Calculated properties

crystal, case, theory, remark, result
clean Rh(111) surface, "N atom (bonded to 2 C and Sn; one of 2 alike) of intact adsorbed Sn(NMe2)4, surface coverage 1.01 nm⁻²", PBEsol ΔSCF on r2SCAN+rVV10 geometries, "its lab check passed, but had no case like this; partly dissociated, with a bond stretched by over 18%; at best metastable, as a reacted form is lower", N 1s core-level binding energy relative to EF (calibrated against one experimental peak) 397.33 eV
β-Si3N4(0001) surface with 6.0 NH2 and 6.0 NH groups per nm², "surface N atom (bonded to 2 Si, and to Al of the adsorbate; 1.4 Å below the adsorbate-free surface's top heavy atom) beside the adsorbed product of the step N-H* + AlMe3 → N-AlMe2* + CH4, surface coverage 0.67 nm⁻²", PBEsol ΔSCF on r2SCAN+rVV10 geometries, "its lab check passed, but had no case like this; the product may have lower forms", "EB(N 1s) (adsorbate-free surface E_vac = 0, calibrated to one experimental line) 400.01 eV; XPS chemical shift of N 1s from the substrate component -0.54 eV"